First-principles data

LAK on r²SCAN geometries run on amorphous InGaZnO4 quenched at 3 K/ps, In atom (bonded to 5 O; to 6 O without the defect; 2.48 Å from the defect) at an O vacancy holding two H (charge 0; as two H on metals; the missing O was bonded to 2 In and 1 Ga; nearest metals Ga at 1.9 Å, In at 2.0 Å, In at 2.5 Å, Zn at 3.1 Å and Ga at 3.4 Å) (remark: such values missed their lab check, which had only other elements; a learned potential made the glass; the sign means little, as η is near 1) finished: quadrupole coupling constant C_Q of ¹¹⁵In = -301 MHz